Computed values

SiSe₃ [No. 14] | r2SCAN+rVV10 | density 4.10 g cm⁻³ | formation energy ΔEcp relative to the most competing phases 51 meV/atom | cohesive energy of the solid 3.56 eV/atom
RhCrV₄ [No. 131] | r²SCAN | density 7.53 g cm⁻³ | formation energy ΔEcp relative to the most competing phases 65 meV/atom | cohesive energy of the solid 4.79 eV/atom | density of states at the Fermi level 0.80 per eV per atom
Ge₂MoO₆ [No. 109] | r2SCAN+U | density 6.18 g cm⁻³ | formation energy ΔEcp relative to the most competing phases 41 meV/atom
SeO₂ [No. 40] | r2SCAN+rVV10 | density 4.42 g cm⁻³ | cohesive energy of the solid 3.55 eV/atom; vs experiment: SeO2 (downeyite, P42/mbc): density = 4.15 g/cm³
Zr2Ti6Mn6Fe9Be [R-3m] | r²SCAN | density 6.54 g cm⁻³ | cohesive energy of the solid 4.52 eV/atom | density of states at the Fermi level 0.452 per eV per atom
In₅CuS₈ [No. 216] | r2SCAN+rVV10 | density 4.87 g cm⁻³ | formation energy ΔEcp relative to the most competing phases -15 meV/atom | cohesive energy of the solid 3.75 eV/atom; vs experiment: Cu0.5In2.5S4 (alloy, spinel, Fd-3m): density = 4.85 g/cm³ (X-ray density)
Pd₅CoTe [No. 123] | r²SCAN | density 10.28 g cm⁻³ | formation energy ΔEcp relative to the most competing phases 31 meV/atom | cohesive energy of the solid 4.08 eV/atom | density of states at the Fermi level 0.34 per eV per atom
Cu₂AsF [No. 4] | r2SCAN+rVV10 | density 5.63 g cm⁻³ | formation energy ΔEcp relative to the most competing phases 135 meV/atom | cohesive energy of the solid 3.68 eV/atom | density of states at the Fermi level 0.26 per eV per atom
Zn₂SiO₄ [No. 227] | r²SCAN | density 5.48 g cm⁻³ | formation energy ΔEcp relative to the most competing phases 100 meV/atom | cohesive energy of the solid 4.87 eV/atom; vs experiment: Zn2SiO4 (willemite, R-3): density = 4 g/cm³ (specific gravity)
CNCl [Pmmn] | r²SCAN | density 1.62 g cm⁻³ | formation energy ΔEcp relative to the most competing phases 453 meV/atom | cohesive energy of the solid 4.22 eV/atom
Mg5Se3 [P3] | r2SCAN+rVV10 | density 3.49 g cm⁻³ | formation energy ΔEcp relative to the most competing phases 49 meV/atom | cohesive energy of the solid 3.20 eV/atom | density of states at the Fermi level 0.11 per eV per atom
MnPo₂ [No. 164] | r2SCAN+rVV10 | density 9.01 g cm⁻³ | formation energy ΔEcp relative to the most competing phases -10 meV/atom | cohesive energy of the solid 3.01 eV/atom | density of states at the Fermi level 0.43 per eV per atom
CaBaSi [No. 189] | r²SCAN | density 3.43 g cm⁻³ | cohesive energy of the solid 3.41 eV/atom | density of states at the Fermi level 0.014 per eV per atom
Mn3Ni14Be8Si3 [P4/mmm] | r²SCAN | density 6.88 g cm⁻³ | formation energy ΔEcp relative to the most competing phases 41 meV/atom | cohesive energy of the solid 4.70 eV/atom | density of states at the Fermi level 0.36 per eV per atom
AlLiH₄ [No. 18] | r²SCAN | density 1.27 g cm⁻³ | formation energy ΔEcp relative to the most competing phases 24 meV/atom | cohesive energy of the solid 2.62 eV/atom; vs experiment: AlLiH4 (P21/c): cohesive energy = 1472.7 kJ/mol (standard enthalpy of atomisation at 298 K); AlLiH4 (monoclinic, P21/c): density = 0.917 g/cm³
FeNiCuKrS₄ [No. 11] | r2SCAN+rVV10 | density 3.53 g cm⁻³ | formation energy ΔEcp relative to the most competing phases 364 meV/atom | cohesive energy of the solid 3.37 eV/atom | density of states at the Fermi level 0.42 per eV per atom
V₂CrFeK₂O₉ [No. 11] | r²SCAN | density 2.70 g cm⁻³ | cohesive energy of the solid 5.31 eV/atom
TiAl₂InO₆ [No. 60] | r2SCAN+U | density 4.97 g cm⁻³ | formation energy ΔEcp relative to the most competing phases 84 meV/atom
Fe₃N [No. 99] | r²SCAN | density 5.57 g cm⁻³ | formation energy ΔEcp relative to the most competing phases 413 meV/atom | cohesive energy of the solid 4.38 eV/atom | density of states at the Fermi level 0.20 per eV per atom; vs experiment: Fe3N (P6322): density = 7.36 g/cm³
YTiN2 [P4/n] | r²SCAN | density 5.49 g cm⁻³ | formation energy ΔEcp relative to the most competing phases 172 meV/atom | cohesive energy of the solid 6.37 eV/atom | density of states at the Fermi level 0.28 per eV per atom
Be₃Rh₅Co₄ [No. 123] | GGA-PBEsol | density 9.71 g cm⁻³ | formation energy ΔEcp relative to the most competing phases 62 meV/atom | density of states at the Fermi level 0.89 per eV per atom
SnGaTi [No. 63] | r²SCAN | density 7.09 g cm⁻³ | formation energy ΔEcp relative to the most competing phases 138 meV/atom | cohesive energy of the solid 3.84 eV/atom | density of states at the Fermi level 0.68 per eV per atom
AlNi₄PSe₄ [No. 156] | r2SCAN+rVV10 | density 6.12 g cm⁻³ | formation energy ΔEcp relative to the most competing phases 79 meV/atom | cohesive energy of the solid 4.27 eV/atom
Ir₂Sc₂B [No. 26] | r²SCAN | density 11.18 g cm⁻³ | formation energy ΔEcp relative to the most competing phases 85 meV/atom | cohesive energy of the solid 6.64 eV/atom | density of states at the Fermi level 0.24 per eV per atom